Computed values

With DFT-r2SCAN, we obtain for an O atom (bonded to 1 In and 2 Ga; 3.97 Å from the defect) at an O vacancy holding one H (charge -1; as H on metal; the missing O was bonded to 3 In and 1 Zn; nearest metals Zn at 1.7 Å, In at 2.0 Å, In at 2.3 Å, In at 2.3 Å and Zn at 3.0 Å) in amorphous InGaZnO$_4$ (remark: not checked against measurements; a learned potential made the glass; it may ionize in a larger cell; metals trap two of the electrons, and in HSE06 such forms are almost never as stable as charge +1; without the cell's charged background, about 0.2 eV higher per unit of positive charge; with the core hole its sign may differ) an initial-state contribution to the O 1s binding energy shift from the average over O atoms in the defect-free film of -0.01 eV and an initial-state chemical shift of the O 1s XPS binding energy from the same atom's defect-free value of 0.06 eV.